Simulation summary

With RPBE//r2SCAN+rVV10, we obtain for the reaction O-H* + Mn(EtCp)2 → O-Mn(EtCp)* + EtCpH (first ligand exchange) on α-cristobalite SiO2(101) with 4.9 single silanols per nm² (1.63 nm² cell) (remark: not checked against measurements) a desorption energy of the gaseous product of -0.31 eV.